r2SCAN+U gives SrMnTeO₆ in P312, No. 149 a bulk modulus of 109 GPa.
DFT (r2SCAN) predicts that EuRh3B2 in P6/mmm has a bulk modulus of 207 GPa.
DFT (r2SCAN) gives Sr₂Pd₄AsP₃ in P4̄m2, No. 115 a bulk modulus of 106 GPa.
DFT (r2SCAN) predicts that BaPd(SeO₃)₂ in C2/c, No. 15 has a bulk modulus of 42 GPa.
DFT (r2SCAN) gives Ca₃Ir(CN)₃ in P6₃/m, No. 176 a bulk modulus of 73 GPa.
DFT (r2SCAN) gives La₄GaGe₂ in I4̄2d, No. 122 a bulk modulus of 50 GPa.
DFT (r2SCAN) predicts that Sc₂MgGa₂ in P4/mbm, No. 127 has a bulk modulus of 76 GPa.
DFT (r2SCAN) predicts that Y₃CoB₇ in Cmcm, No. 63 has a bulk modulus of 159 GPa.
DFT (r2SCAN) gives MnAl₆ in Cmcm, No. 63 a bulk modulus of 91 GPa.
DFT (r2SCAN) gives Sc₄GaAsSe₂ in P2/m, No. 10 a bulk modulus of 81 GPa.
r2SCAN+rVV10 gives RbPrSe₂ in R3̄m, No. 166 a bulk modulus of 38 GPa.
DFT (r2SCAN) predicts that Co₂MnGe in P4/mmm, No. 123 has a bulk modulus of 208 GPa.
r2SCAN+rVV10 gives Ba2SrPd in Immm a bulk modulus of 14 GPa.
r2SCAN+rVV10 predicts that HgCr₂O₇ in P3₂, No. 145 has a bulk modulus of 39 GPa.
DFT (r2SCAN) gives Ca₂Ni₂Al₃ in C2/m, No. 12 a bulk modulus of 71 GPa.
r2SCAN+rVV10 predicts that Rb₂SnI₂Br₄ in I4/m, No. 87 has a bulk modulus of 15 GPa.